When NaCl-type neptunium monosulfide (+2.4% biaxial strain in (001), no Poisson relaxation) is calculated with SevenNet-0 (machine-learned potential) (remark: without LO-TO splitting), the highest phonon wavenumber at q = 0 (without LO–TO splitting) is 210 cm⁻¹.
We ran PBEsol on the Fe-Ir-In compound FeIr<sub>4</sub>In<sub>3</sub> (P4/mmm) (+2.4% biaxial strain in (001), no Poisson relaxation) and found that its electronic density of states near the Fermi level (within about 0.2 eV) is 0.473 states/eV per atom, its spin polarization P close to the Fermi level is -25.42 %, its highest spin magnetic moment among all atomic sites is 3.223 μB, its orbital moment of the most magnetic element is 0.117 μB, its strain energy per atom is 23.41 meV per atom and its mean in-plane stress σ<sub>∥</sub> (positive = tensile) is 9.412 GPa.